Calculated properties

[r2SCAN+rVV10] isolated slab with 6 metal-atom layers built from bulk P21/c HfO2 in the (010) orientation, 1 O adsorbed as peroxide per 26 Å² cell on each surface (remark: not checked against measurements): effective coordination number in cation layer 1 (counted from the surface, mean of both faces) = 6.6, effective coordination number in cation layer 2 (counted from the surface, mean of both faces) = 6.7, effective coordination number in cation layer 3 (counted from the surface, mean of both faces) = 6.6
[r2SCAN] InGaZnO4 (#10), nearest-neighbor Mg_Zn–O_i pair, cations ordered, energetically most favourable configuration at each charge (remark: not checked against measurements): lowest principal value of the elastic dipole (positive if it expands the crystal) (charge -2, Fermi level at the valence band top) = -2.9 eV, middle principal value of the elastic dipole (positive if it expands the crystal) (charge -2, Fermi level at the valence band top) = 9.6 eV, highest principal value of the elastic dipole (positive if it expands the crystal) (charge -2, Fermi level at the valence band top) = 14.5 eV
[harmonic transition-state theory on r2SCAN+rVV10//rev-vdW-DF2] the reaction SiClF3* → SiClF2* + F* on Co/Si-terminated CoSi(100) (remark: the same calculation in rev-vdW-DF2 missed its lab check on barriers; only an estimate, as no saddle converged; the slab's lower magnetic state isn't used): log10 of the forward rate constant in s⁻¹ (200 °C) = 4.6, log10 of the forward rate constant in s⁻¹ (300 °C) = 5.9, log10 of the forward rate constant in s⁻¹ (400 °C) = 6.8, log10 of the backward rate constant in s⁻¹ (300 °C, per site at unit coverages) = 0.5, log10 of the reaction probability per collision from the gas (300 °C) = -5.7
[r2SCAN] Mn diffusion along the coincidence interface of Cu(111) with Ti-terminated TiN(111), matched at 4:3 surface cells, rotated by 30°, TiN strained by -2.4% and -2.4% (remark: this method missed its lab check; an idealized interface; may depend on the cell's width): energy of the Mn interstitial or interstitialcy above the most stable state of Mn there = 0.88 eV
[PBEsol (partly with r2SCAN force constants) + T-matrix and Boltzmann transport] MgO (Fm-3m), Li on Mg's site, charge -1, no free-carrier scattering, 1e20 defects/cm³, 300 K, relaxation-time approximation (remark: the same calculation in r2SCAN missed its lab check on dopants that give free carriers; the defect's scattering is probably a little low): phonon frequency (below which 50% of the heat is carried) = 6.1 THz, phonon mean free path (below which 50% of the heat is carried) = 37 nm
[r2SCAN] a-Al2O3/a-InGaZnO4 interface with a nearby oxygen vacancy, 2.0 Å into the amorphous Al2O3 from interface 2, total charge 0, reaction: the O vacancy + H2 → 2 H on its cations (remark: one path at one site in one model; may include a change elsewhere in the stack; only H's modes are counted, with one too many at the saddle; not checked against measurements): zero-point correction to the forward barrier (with hydrogen) = -0.126 eV, zero-point correction to the forward barrier (with deuterium) = -0.089 eV, zero-point correction to the reverse barrier (with hydrogen) = -0.152 eV, zero-point correction to the reverse barrier (with deuterium) = -0.108 eV, zero-point correction to the reaction energy (with hydrogen) = 0.026 eV, zero-point correction to the reaction energy (with deuterium) = 0.018 eV
[harmonic transition-state theory on optB88-vdW//rev-vdW-DF2] reaction Ru(cymene)(chd)* → Ru(cyclo[C(C(CH3)2)CHCHC(CH3)CHCH])(chd)* + H* on Ru(0001), chd: 1,3-cyclohexadiene, cymene: p-cymene (remark: the same calculation in rev-vdW-DF2 missed its lab check on barriers; a bond is so stretched that an adsorbate may be little more than its pieces): log10 of the backward rate constant in s⁻¹ (300 °C, per site at unit coverages) = -8.7
[r2SCAN] InP (#216), relaxed [111] tensile loading at a fixed hydrostatic pressure of 4 GPa, with the pressurized crystal as the stress and strain reference (remark: not checked against measurements; in r2SCAN an instability sets in before the peak): ideal tensile strength (first peak of the true stress) = 17.6 GPa, engineering tensile strain at the peak stress = 20 %
[transition-state theory with Eckart tunneling on PBE0-D3(BJ)//ωB97X-D3(BJ)] ligand redistribution InCl3(g) + Al(C2H5)3(g) → In(C2H5)Cl2(g) + Al(C2H5)2Cl(g) (remark: not checked against measurements; in ωB97M-V at 300 °C it's limited by collisions, so only an upper bound; part of the path wasn't followed, so the barrier may be higher; overstated, as the saddle lies below the reactants): log10 of the rate constant in cm³ molecule⁻¹ s⁻¹ (100 °C, high-pressure limit) = -9.6, log10 of the rate constant in cm³ molecule⁻¹ s⁻¹ (200 °C, high-pressure limit) = -9.5, log10 of the rate constant in cm³ molecule⁻¹ s⁻¹ (300 °C, high-pressure limit) = -9.5, log10 of the rate constant in cm³ molecule⁻¹ s⁻¹ (400 °C, high-pressure limit) = -9.5
[ωB97M-V with measured sublimation enthalpies] Mo(s) formation from MoO2I2(g) and 3 CH3CH(CH3)OH(g) with 3 CH3C(CH3)O(g), 2 H2O(g) and 2 HI(g) as by-products (remark: this method missed its lab check): reaction enthalpy at 298 K = 0.59 eV
[HSE06 ΔSCF on r2SCAN geometries] amorphous Ga-Zn oxide (Ga:Zn = 2:1), O atom (neighbours Ga at 1.84 Å (which has 4 O), Ga at 1.87 Å (5 O), Zn at 2.08 Å (4 O), Zn at 2.17 Å (5 O); 2.47 Å from the defect) at an O vacancy (charge +2; the missing O was bonded to 3 Ga; nearest metals Ga at 2.4 Å, Ga at 2.5 Å, Ga at 2.6 Å, Ga at 2.8 Å and Zn at 3.0 Å) (remark: not checked against measurements; a learned potential made the glass; includes a lasting rearrangement of the glass; without the cell's charged background, about 0.2 eV higher per unit of positive charge): core-level O 1s binding-energy shift (relative to its element's mean in the defect-free film) = 0.01 eV
[PBE0-D3(BJ)//ωB97X-D3(BJ)] gas-phase ion-pair formation e⁻ + Te(tBu)2 → Te(tBu)⁻ + tBu⁺ + e⁻ (remark: not checked against measurements): thermochemical threshold energy at 0 K = 6.83 eV
[PBE0-D3(BJ)/SMD//B3LYP-D4] the aqueous cleavage of the Ga-N bond of Ga(OH)2(H2O)-NHGa(OH)2(H2O) (a cluster model of GaN) by Cl⁻, 3 further explicit waters, etchant at 1 mol/L, an alternative to the lowest path found, direct path with no adduct (remark: this method missed its lab check; the metal has fewer neighbors than in many solids, so may react far more easily than its film; the metal may hold too few waters; ωB97M-V's barriers on metals are below measured ones; forms with a further bridge, which can be much lower, were left out): Gibbs energy barrier at 25 °C (largest rise from the reactants or any minimum reached first) = 57.3 kJ/mol
[transition-state theory on HSE06-D3(BJ)//r2SCAN+rVV10] α-cristobalite SiO2(101) with 4.9 single silanols per nm², etch step (*NH)2(*O)SiF + H2O(g) → (*NH)(*O)SiF(OH) + *NH2 (H2O breaking the Si-N back bond; NH in place of two of the site's O neighbours), 1.63 nm² cell (remark: r2SCAN+rVV10 missed its lab check on barriers): log10 of the rate of crossing the barrier in s⁻¹ (from the gas at 1 Torr, per free site, 25 °C) = -12.1, log10 of the rate of crossing the barrier in s⁻¹ (from the gas at 1 Torr, per free site, 250 °C) = -6.2, log10 of the rate of crossing the barrier in s⁻¹ (from the gas at 1 Torr, per free site, 600 °C) = -3.0, log10 of the rate constant of crossing the barrier in s⁻¹ (from the adsorbed state, 25 °C) = -11.1, log10 of the rate constant of crossing the barrier in s⁻¹ (from the adsorbed state, 250 °C) = -1.2, log10 of the rate constant of crossing the barrier in s⁻¹ (from the adsorbed state, 600 °C) = 4.1
[HSE06 on r2SCAN geometries (VASP)] Si (Fd-3m), Bi on Si's site at the extrinsic stacking fault on (111), charge 0, with its carrier, as in a heavily doped crystal (remark: not checked against measurements; the cell has little or no gap): segregation energy (on the site nearest the fault plane, negative if bound) = -0.013 eV, segregation energy (on the lowest site near the fault, negative if bound) = -0.036 eV
[r2SCAN-D4//ωB97X-D3(BJ)] gaseous BClBr2, name: dibromochloroborane (remark: not checked against measurements): vertical electron affinity = 0.28 eV, adiabatic electron affinity = 0.92 eV, anion vertical detachment energy = 1.98 eV